First-principles data

Mg3ZrAu2 (Pmc21), neutral vacancy on the Mg sublattice (next to 5 Au and 8 Mg), vs. pure elements, 24 atoms/cell
functional: GGA-PBEsol
defect formation energy: 0.91 eV

MoO3 (Pnna), neutral F interstitial defect, supercell of 32 atoms, under oxygen-rich conditions
functional: GGA-PBEsol
defect formation energy: 0.66 eV

Sc3HfCu2 (P4/mmm), neutral vacancy on the Sc sublattice (8-fold site), vs. pure elements, 24 atoms/cell
functional: PET-MAD-S 1.6 (machine-learned potential)
defect formation energy: 2.63 eV

WSTe, neutral W antisite on the Te site in a sheet, vs. pure elements, 48 atoms/cell
functional: GGA-PBEsol
defect formation energy: 5.08 eV

TaPd5Al (P4/mmm), neutral vacancy on the Al sublattice, vs. pure elements, 28 atoms/cell
functional: r²SCAN
defect formation energy: 2.36 eV

Li4NbFe3O12 (P2), neutral vacancy on the Li sublattice (site 4 of 4), vs. pure elements, 40 atoms/cell
functional: r²SCAN
remark: not the ground state
defect formation energy: 5.19 eV

Zr4RhCo (I422), neutral H interstitial, 24-atom cell, from the pure elements
functional: GGA-PBEsol
defect formation energy: -0.83 eV

Ti2MoPd (Fm-3m), neutral Pd-on-Ti antisite, 32-atom cell, from the pure elements
functional: AM05
remark: doubtful: it includes the strain energy of another functional's geometry
defect formation energy: 1.24 eV

Sn3Ge3Si (Cm), neutral vacancy on the Si sublattice (next to 1 Ge, 1 Si and 2 Sn), vs. pure elements, 42 atoms/cell
functional: PET-OMAD-S (machine-learned potential)
remark: doubtful: a label or description may not fit the structure that was computed
defect formation energy: 1.13 eV

Sn2GeSi11 (Cm), neutral vacancy on the Si sublattice (site 7 of 11), vs. pure elements, 42 atoms/cell
functional: HSE06
remark: doubtful: it includes the strain energy of another functional's geometry
defect formation energy: 3.98 eV

Zr2Al2Si2C5 (R-3m), neutral Al vacancy, 33-atom cell, from the pure elements
functional: LDA
remark: doubtful: it includes the strain energy of another functional's geometry
defect formation energy: 4.42 eV

TaNbW14 (Cmmm), neutral Ta antisite on the W site (site 2 of 6), vs. pure elements, 32 atoms/cell
functional: r²SCAN
defect formation energy: -0.34 eV

Ni2Ge (P-62m), neutral Ge-on-Ni antisite (13-fold site), 27-atom cell, Ge-rich
functional: optB88-vdW
remark: doubtful: it includes the strain energy of another functional's geometry
defect formation energy: 1.68 eV

CaPd3Ge2 (P63/mmc), neutral vacancy on the Pd sublattice (12-fold site), vs. pure elements, 36 atoms/cell
functional: GGA-PBEsol
defect formation energy: 1.51 eV

Pt2AgSe4 (P2/m), neutral vacancy on the Pt sublattice (site 2 of 3), vs. pure elements, 28 atoms/cell
functional: PET-OMat-S (machine-learned potential)
defect formation energy: 1.68 eV

Ni2Au3CuSn6 (P-3m1), neutral vacancy on the Sn sublattice (site 1 of 3), vs. pure elements, 36 atoms/cell
functional: r2SCAN+SOC
defect formation energy: 1.36 eV

double perovskite Sr2InSbO6, neutral vacancy on the In sublattice, vs. pure elements, 40 atoms/cell
functional: r2SCAN+D3(BJ)-ATM
remark: doubtful: it includes the strain energy of another functional's geometry
defect formation energy: 9.42 eV

Sr5Pd2Ag (Fmmm), neutral interstitial Sr, vs. pure elements, 32 atoms/cell
functional: r2SCAN+SOC
remark: doubtful: it includes the strain energy of another functional's geometry
defect formation energy: 2.47 eV

TaNbW6 (P4/mmm), neutral Ta vacancy, 32-atom cell, from the pure elements
functional: GGA-PBEsol
defect formation energy: 4.62 eV

Co3AuSb12 (R-3), neutral vacancy on the Sb sublattice (next to 2 Co), vs. pure elements, 32 atoms/cell
functional: r2SCAN+rVV10
remark: doubtful: it includes the strain energy of another functional's geometry
defect formation energy: 2.13 eV

TiTaW2 (P4mm), neutral vacancy on the Ti sublattice, vs. pure elements, 32 atoms/cell
functional: r2SCAN+SOC
remark: doubtful: it includes the strain energy of another functional's geometry
defect formation energy: 3.61 eV

ZrTiSnS6 (P3m1), neutral H interstitial, 36-atom cell, from the pure elements
functional: HSE06+D3(BJ)
remark: doubtful: it includes the strain energy of another functional's geometry
defect formation energy: 1.74 eV

Ta2PdSe6 (C2/m), neutral vacancy on the Ta sublattice, vs. pure elements, 27 atoms/cell
functional: LDA
remark: doubtful: it includes the strain energy of another functional's geometry
defect formation energy: 5.20 eV

TaNb2 (Cmmm), neutral Ta antisite on the Nb site (next to 8 Nb), supercell of 24 atoms, under tantalum-rich conditions
functional: r2SCAN+SOC
remark: doubtful: it includes the strain energy of another functional's geometry
defect formation energy: 0.02 eV